With PBEsol, we obtain for a Mo atom occupying a Hf lattice site (MoHf) in CHfNZr [R3m, no. 160] (1 in every 7 substituted) a N(E) within ~0.4 eV of EF of 0.231 states/eV per atom.

Calculations on Zr substituting for Hf in Ta2Hf2CN3 [P-6m2] (1 in 8) with PBE yield a N(E) within ~0.4 eV of EF of 0.312 states/eV per atom.